DFT results

[PBEsol] L11 PtAg in #166: volume = 16 A^3/atom
[r2SCAN] TaNiB in #63: volume = 11 A^3/atom
[r2SCAN] ScMoO₃ in #62: volume = 11 A^3/atom
[r2SCAN] SmAl4C3N in P-3m1: volume = 12 A^3/atom
[r2SCAN] LiCaAlN₂ in #14: volume = 11 A^3/atom
[r²SCAN+rVV10] GaAlSe2S in P-3m1: volume = 22 A^3/atom
[r2SCAN] Mg9NiAg6 in Pm-3m: volume = 18 A^3/atom
[r²SCAN+rVV10] CsK₅Mg₆F₁₈ in #63: volume = 13 A^3/atom